O1-NiO2 (P-3m1), Hf substituting for Ni, 1 in 9
functional: GW (G0W0 from HSE06)
calculated widest gap near the Fermi level: 2.725 eV
calculated gap between filled and empty levels: 2.725 eV

Y3Au5 (P-62m), (10-10) facet, 12.6-Å-thick slab
functional: r²SCAN
density of states within about 0.2 eV of the Fermi level: 0.695 states/eV per atom

SbTeBr (P3m1), sulfur incorporated on the tellurium sublattice, substitution level 1/9
functional: MACE-MPA-0+D3(BJ) (machine-learned potential)
substitution energy: -0.26 eV

HfTiCu2Ge4 (P4mm)
functional: HSE
density of states within about 0.4 eV of the Fermi level: 0.340 states/eV per atom